{"compound": "tetragonal GdTe2 (gadolinium ditelluride)", "space_group": "P4/nmm, no. 129", "method": "DFT (r2SCAN)", "mass per unit volume [g/cc]": 7.67, "signed distance to the hull of all other phases (positive above) [meV/atom]": 29, "E_coh [eV atom⁻¹]": 4.22, "density of states at the Fermi level [per eV per atom]": 0.20}